Computed values

Br/Mo(110) at a coverage of 1.2 atoms/nm², recoil ejection of MoBr from the surface, outward normal recoil on the MoBr moiety as a whole, bridging ligands shared with neighbours included, surface coordination 10 Mo-Mo/2 Br-Mo, Mo 2.09 Å down from the highest atom, 0.84 nm² surface cell, 0 K, 9.467 eV, one trajectory by r2SCAN molecular dynamics -> z(16.59 fs) − z(0) for MoBr 0.520 Å, z(34.85 fs) − z(0) for MoBr 1.05 Å, z(54.97 fs) − z(0) for MoBr 1.56 Å, z(77.32 fs) − z(0) for MoBr 2.06 Å, z(101.84 fs) − z(0) for MoBr 2.54 Å, z(132.19 fs) − z(0) for MoBr 3.03 Å